First-principles data

Q: What does r2SCAN shifted to the HSE06 gap give for CsPrW2O8 (space group C2/c, no. 15)?
A: The refractive index at 589 nm (at 60° from c) is 2.07, the refractive index at 589 nm (at 20° from a) is 2.12 and the refractive index at 589 nm (along b) is 2.13.

Task: estimate the r2SCAN+rVV10 result for C19H10AuClF4NPS (space group P-1).
Answer: nearest neighbours (H–C) 1.08 Å, nearest neighbours (N–C) 1.30 Å, nearest neighbours (C–F) 1.33 Å, nearest neighbours (C–C) 1.38 Å, nearest neighbours (C–S) 1.72 Å and nearest neighbours (C–P) 1.81 Å

Q: What does r2SCAN give for Sc3NiCu2 (space group Cmmm, no. 65)?
A: The volume is 16.5 Å³ per atom.

Task: estimate the r2SCAN+rVV10 shifted to the HSE06 gap result for Sn2P2Se6 (space group P2_1/c, no. 14).
Answer: refractive index at 589 nm (at 11° from c) 3.71, refractive index at 589 nm (along b) 3.73 and refractive index at 589 nm (at 45° from a) 3.97

Q: What does r2SCAN+U+rVV10 give for KYVCl6 (space group P-31c, no. 163)?
A: The energy of formation is -2.21 eV per atom.

Task: estimate the HSE06 result for MgCdTeSe (space group I2_12_12_1, no. 24).
Answer: computed band gap 2.18 eV

Task: estimate the r2SCAN result for Ag2Sn3Se6 (space group C2/m, no. 12).
Answer: band centre from the Fermi level (filled shells, Se 4p) -3.26 eV

Task: estimate the r2SCAN result for SrLaAgAu (space group Amm2, no. 38).
Answer: unscreened plasma energy of free electrons 3.73 eV, least unscreened plasma energy over polarisations 2.85 eV, lowest plasmon 10.74 eV, plasmonic quality −ε1/ε2 at 633 nm 0.73, sunlight absorbed by an opaque piece 37 % and daylight through a 10 nm film 46 %

Q: What does r2SCAN give for Ca2NiAu3Ga4 (space group P-4m2, no. 115)?
A: The volume is 19.3 Å³ per atom.

Task: estimate the r2SCAN result for Sc5IrPt2In2 (space group P4/mbm, no. 127).
Answer: field gradient Vzz (In) -4.96 ×10²¹ V/m², field gradient's asymmetry (In) 0.05, quadrupole coupling size (In) 92.6 MHz and highest NQR line (In) 15.4 MHz

Q: What does r2SCAN give for Ba2Ag (space group Pnma, no. 62)?
A: The mean Bader charge (Ba) is 0.82 e and the mean Bader charge (Ag) is -1.65 e.

Task: estimate the r2SCAN result for K2Bi(CO3)(PO4) (space group P21/m).
Answer: volume 17.1 Å³ per atom

Task: estimate the r2SCAN result for SrNb8O14 (space group Pbam, no. 55).
Answer: elastic constant (C44) 117 GPa, elastic constant (C55) 128 GPa and elastic constant (C66) 126 GPa

Task: estimate the HSE06 result for CrVO3 (space group P1, no. 1).
Answer: computed least direct gap 2.67 eV

Q: What does r2SCAN give for MgRhSi3 (space group Imm2, no. 44)?
A: The shear modulus is 39.9 GPa, the Young's modulus is 107 GPa, the Poisson ratio is 0.34, the density is 4.47 g/cm³, the hydrostatic bulk modulus is 108 GPa and the universal anisotropy index is 1.1.

Q: What does r2SCAN give for Ni2AuGa2 (space group P4/mbm, no. 127)?
A: The colour CIELAB (L*) is 78, the colour CIELAB (a*) is -5, the colour CIELAB (b*) is 4 and the colour CIELAB (C*) is 6.

Task: estimate the r2SCAN result for Pd2Pt3Cu (space group C2/c).
Answer: electrons per atom (filled shells, Pd 4d) 9.3, band centre from the Fermi level (filled shells, Pd 4d) -2.84 eV, electrons per atom (filled shells, Pt 5d) 9.0, band centre from the Fermi level (filled shells, Pt 5d) -3.25 eV, electrons per atom (filled shells, Cu 3d) 9.8 and band centre from the Fermi level (filled shells, Cu 3d) -2.05 eV

Task: estimate the r2SCAN+rVV10 result for Na2PuGeTe4 (space group P2/m).
Answer: electron mass (at 4° from the normal to the ab plane) 6.2 m_e, electron mass (at 4° from a) 8.8 m_e and electron mass (along b) 9.1 m_e

Task: estimate the r2SCAN + SOC result for spinel MgGa2O4.
Answer: valence spin splitting 0.00 meV, valence spin splitting coefficient α 0.00 eV Å, conduction spin splitting 0.00 meV and conduction spin splitting coefficient α 0.00 eV Å

Task: estimate the r2SCAN result for Y5Cu2Bi (space group I4/mcm, no. 140).
Answer: volume 25.9 Å³ per atom

Task: estimate the r2SCAN+rVV10 result for Bi3Te4 (space group R-3m, no. 166).
Answer: volume 34.5 Å³ per atom

Q: What does r2SCAN give for EuCdPb (space group P6_3mc, no. 186)?
A: The mean Bader charge (Eu) is 1.23 e, the mean Bader charge (Cd) is -0.28 e and the mean Bader charge (Pb) is -0.96 e.

Q: What does r2SCAN give for SiO2 (space group C222_1, no. 20)?
A: The distance to the next valence band is 0.06 eV.

Q: What does HSE06 give for AgBiZnO4 (space group Imma, no. 74)?
A: The computed least direct gap is 0.48 eV, the computed band gap with spin-orbit coupling is 0.37 eV and the computed least direct gap with spin-orbit coupling is 0.43 eV.